DFT results

Task: estimate the DFT (LDA) result for Rb₃Ge₃BrCl₂I₆ (space group Cm).
Answer: mh* (harmonic average over directions) 0.051 mₑ

Task: estimate the PBE+D3(BJ) result for InGaSSe (space group R3m).
Answer: mh* (harmonic average over directions) 0.283 mₑ, modulus of rigidity (Hill average) 18.34 GPa, polycrystalline Young's modulus (Hill) 45.63 GPa, C11 79.88 GPa and C12 23.03 GPa